Simulation summary

| formula | space group | case | theory | remark | density of states within about 0.2 eV of the Fermi level [states/eV per atom] |
|---|---|---|---|---|---|
| Cu3La2Si | P6_3/mmc, No. 194 | (10-10) surface, film thickness 9.5 Å | r²SCAN | - | 0.579 |
| In6PtSr2 | P-3m1, No. 164 | (10-10) surface, film thickness 5.7 Å | HSE | doubtful | 0.372 |
| SnInAg | F-43m, No. 216 | (110) surface, film thickness 11.7 Å | GAM | - | 0.496 |
| ZnAgSc4 | P4/mmm, No. 123 | (110) surface, film thickness 9.2 Å | HSEsol | - | 0.733 |
| Ni2B (dinickel boride) | Fm-3m, No. 225 | (311) surface, film thickness 8.7 Å | LDA | - | 0.402 |
| Sn4Pd2Ir | - | thin film exposing the (10-11) face, with a thickness of about 11 Å, orientation given in the ordered crystal's own axes | HSE | - | 0.410 |
| CaZn | Pm-3m | (110) surface, 10.2 Å film | GGA-PBEsol | - | 0.844 |
| Ti3Pd7 | C2/m | (100) surface, 20.6 Å film | r²SCAN+SOC | doubtful: the average over energy may be far from the value at the Fermi level itself, and can even change the other way | 0.691 |